DFT results

| Compound | Space group | Case | Functional | Remark | Result | measured |
|---|---|---|---|---|---|---|
| Hf2Nb3N5 | R-3m | - | PET-OMAD-S (machine-learned potential) | - | lowest optical phonon frequency at Γ (imaginary shown as negative) 84.71 1/cm | - |
| As1 Ta1 | No. 109 | (001) biaxial strain, ε = -1% | MACE-MPA-0 (machine-learned potential) | - | lowest optical phonon frequency at Γ (imaginary shown as negative) 115.1 1/cm | - |
| Al3 Bi1 O6 | No. 146 | - | MACE-MPA-0 (machine-learned potential) | - | lowest optical phonon frequency at Γ (imaginary shown as negative) 123.6 1/cm | - |
| Cd1 Mg2 O4 Zn1 | No. 123 | (110) biaxial strain, ε_∥ = +2%, ε_⊥ = 0 | MACE-MPA-0 (machine-learned potential) | - | lowest optical phonon frequency at Γ (imaginary shown as negative) 71.03 1/cm | - |
| Sr2HfTiO6 | I4/m | - | MACE-MPA-0 (machine-learned potential) | - | lowest optical phonon frequency at Γ (imaginary shown as negative) -39.69 1/cm | - |
| Fe1 Mn1 | No. 123 | - | DFT (PBEsol) | doubtful | lowest optical phonon frequency at Γ (imaginary shown as negative) 163.8 1/cm | - |
| half-Heusler MgAuSn | - | at p = 3 GPa | DFT (PBE) | - | lowest optical phonon frequency at Γ (imaginary shown as negative) 135.6 1/cm | - |
| Cd3 Mg4 S4 Se3 | No. 160 | - | SevenNet-l3i5+D3(BJ) (machine-learned potential) | - | lowest optical phonon frequency at Γ (imaginary shown as negative) 19.95 1/cm | - |
| Fe7 Ni1 | No. 65 | - | PET-OMat-S (machine-learned potential) | - | lowest optical phonon frequency at Γ (imaginary shown as negative) 36.88 1/cm | - |
| Al1 Ca1 F6 Li1 | No. 149 | - | DFT (PBEsol) | - | lowest optical phonon frequency at Γ (imaginary shown as negative) 128.3 1/cm | - |
| O3 Sr1 Ti1 | No. 38 | +1.6% strain applied along the [100] axis | DFT (PBEsol) | - | lowest optical phonon frequency at Γ (imaginary shown as negative) -153.1 1/cm; isotropically averaged refractive index n(λ → ∞) 2.512 | unstrained O3 Sr1 Ti1 (cubic, Pm-3m): refractive index = 2.41 (298 K) |
| Ge1 Mg1 N2 | No. 156 | under uniaxial strain of +3% in the [0001] direction, other dimensions fixed | DFT (r2SCAN) | - | lowest optical phonon frequency at Γ (imaginary shown as negative) 164.8 1/cm | - |
| Na2Pt | P63/mmc | +0.5% biaxial strain in the (10-10) plane | MACE-MPA-0 (machine-learned potential) | - | lowest optical phonon frequency at Γ (imaginary shown as negative) -34.94 1/cm | - |
| HfMoV2O8 | P2 | - | PET-OMat-S (machine-learned potential) | - | lowest optical phonon frequency at Γ (imaginary shown as negative) -373.0 1/cm | - |
| As1 B1 In1 P1 | No. 156 | - | PET-MAD-S 1.6 (machine-learned potential) | - | lowest optical phonon frequency at Γ (imaginary shown as negative) 78.62 1/cm | - |
| Se5 Ta1 V1 | No. 107 | - | PET-OMAD-S (machine-learned potential) | - | lowest optical phonon frequency at Γ (imaginary shown as negative) -25.68 1/cm | - |